Computed values

4H-SiC, vacancy–hydrogen defect pair (Vac_C–H_i), on the quasi-cubic site of C, net spin 0 μB at charge +1 and 1 μB at charge 0 | HSE06 (remark: such barriers missed their lab check, and real ones can be far lower) | Eb (Marcus), electron capture, q = +1: 0.32 eV | classical barrier for hole capture at charge state 0 (configuration-coordinate diagram): 1.53 eV | hole capture barrier from Marcus theory (initial charge state 0): 1.35 eV
diamond cubic Si [Fd-3m], In on Si's site next to interstitial O, net spin 0 μB at charge +1 and 1 μB at charge 0 | HISS (remark: other motions may carry the capture; such barriers missed their lab check, and real ones can be far lower) | Eb (Marcus), electron capture, q = +1: 0.55 eV
wurtzite AlN [P63mc], Zn on Al's site next to interstitial H, net spin 0 μB at charge 0 and 1 μB at charge -1, in a metastable form at charge 0 | HSE06 (remark: one charge is never the lowest (negative U); other motions may carry the capture; one vibration describes it poorly; from an extrapolated curve; such barriers missed their lab check, and real ones can be far lower) | hole capture barrier from Marcus theory (initial charge state -1): 0.12 eV
β-Ga2O3, sulfur–vacancy defect pair (S_O–Vac_O), on the O site with 3 Ga neighbours at a mean 1.91 Å and the O site with 3 Ga neighbours at a mean 1.87 Å, net spin 1 μB at charge +1 and 0 μB at charge 0, in a metastable form at charge +1 | HSE06 (remark: one charge is never the lowest (negative U); such barriers missed their lab check, and real ones can be far lower) | Eb (Marcus), electron capture, q = +1: 0.25 eV
beta-Si3N4, magnesium–silicon defect pair (Mg_Si–Si_N), on the N site with 3 Si neighbours at a mean 1.74 Å, net spin 1 μB at charge +2 and 0 μB at charge +1, in a metastable form at charge +1 | r²SCAN (remark: it has rearranged away from the named sites; a lower electronic state was found; other motions may carry the capture; such barriers missed their lab check, and real ones can be far lower) | Eb (Marcus), electron capture, q = +2: 0.59 eV
α-quartz SiO2 [P3_221], carbon–fluorine defect pair (C_Si–F_O), net spin 0 μB at charge +1 and 1 μB at charge 0, in a metastable form at charge 0 | r²SCAN (remark: the carrier changes its orbital on the way; such barriers missed their lab check, and real ones can be far lower) | Eb (Marcus), electron capture, q = +1: 0.00 eV | classical barrier for hole capture at charge state 0 (configuration-coordinate diagram): 0.44 eV | hole capture barrier from Marcus theory (initial charge state 0): 0.47 eV